We ran r²SCAN ΔSCF on r²SCAN+rVV10 geometries on a Si atom (bonded to 3 H and N, and to O of the surface) of intact adsorbed SiH3(NiPr2) on bare monoclinic HfO2(-111) (coverage 0.76 per nm²) (remark: its lab check passed, but had no case like this; at best metastable, as a reacted form is lower) and found that its core-level Si 2p3/2 binding energy (from the vacuum level of the adsorbate-free surface, calibrated to one measured line) is 105.72 eV. When a Cl atom (in C6H18BiClSbSi2; bonded to Bi; accepting an H bond from O) of the adsorbed product of the step O-BiCl2* + Sb(SiMe3)3 → O-BiCl(Sb(SiMe3)2)* + SiMe3Cl (earlier: BiCl3 binds at O-H and loses Cl as HCl) on α-cristobalite SiO₂(101) with 4.9 Q³ silanols/nm² (adsorption density 0.61 nm⁻²) is calculated with r²SCAN on r²SCAN+rVV10 geometries (remark: the product may have lower forms), the Bader charge of Cl (ground state) is -0.63 e. When the recoil ejection of WF from the surface of clean W(110) + 4.7 F/nm² (outward-normal kick to the whole WF group incl. shared ligands, 10 W-W, 1 W-F and 1 F-W bonds to the surface, W 1.52 Å below the highest atom, 0.85 nm² cell, 0 K) is calculated with PBEsol on r²SCAN geometries (remark: the same calculation in r2SCAN missed its lab check on differences between elements' cohesive energies), the frozen-atom removal energy (to take neutral WF far away with every atom frozen) is 10.99 eV. We ran transition-state theory with Eckart tunneling on CCSD(T)//ωB97X-D3(BJ) on the gas-phase ligand-exchange reaction SiHF₃ + AlH₃ → SiH₂F₂ + AlH₂F (remark: not checked against measurements; overstated, as the saddle lies below the reactants) and found that its log10 of the rate constant in cm³ molecule⁻¹ s⁻¹ (100 °C, high-pressure limit) is -14.5, its log10 of the rate constant in cm³ molecule⁻¹ s⁻¹ (200 °C, high-pressure limit) is -14.2, its log10 of the rate constant in cm³ molecule⁻¹ s⁻¹ (300 °C, high-pressure limit) is -14.0 and its log10 of the rate constant in cm³ molecule⁻¹ s⁻¹ (400 °C, high-pressure limit) is -13.8. When the band of the symmetric N-C stretch of CH3 bonded to N (2 modes per cell) at the reacting site after the step N-H* + HfCp(NMe2)3 → N-Hf(C5H5)(NMe2)2* + HNMe2 on β-Si3N4(0001) with 6.0 NH2 and 6.0 NH per nm² (1.5 nm² cell) is calculated with rev-vdW-DF2 (remark: such values missed their lab check in r2SCAN+rVV10; the product may have lower forms), the harmonic wavenumber (intensity-weighted mean) is 944 cm-1. When a Zr atom (in Cl3Zr; bonded to 3 Cl, and to Si of the surface) of the adsorbed product of the step Si-H* + ZrCl4 → Si-ZrCl3* + HCl on Si₀.₅Ge₀.₅(100)-(2×1) slab whose dimer atoms each carry one H (adsorption density 0.82 nm⁻²) is calculated with r²SCAN ΔSCF on r²SCAN+rVV10 geometries (remark: its lab check passed, but had no case like this; one random arrangement of the alloy; its calibration, in a metal, may not carry over; the product may have lower forms; less sure, as electrons probably drifted into a level that the hole pulls down; less sure for a transition metal in a compound), the core-level Zr 3d5/2 binding energy (from the vacuum level of the adsorbate-free surface, calibrated to one measured line) is 186.19 eV. We ran r²SCAN+rVV10 on an adsorbed F atom on an isolated WS₂ monolayer (2H polytype) with both in-plane lattice constants expanded by 2% (remark: not checked against measurements) and found that its binding energy of the free neutral atom to the sheet (positive if bound) is 1.34 eV. We ran r²SCAN+rVV10 on initially bare Si(111), with adatoms and rest atoms (2×2), after adsorbing 3.9 HF per nm² (1.53 nm² cell) (remark: a rebuilt layer, which a real surface needn't reach) and found that its mean Bader charge (added H bonded to 1 Si) is -0.65 e and its mean H-Si bond length (added H bonded to 1 Si) is 1.494 Å.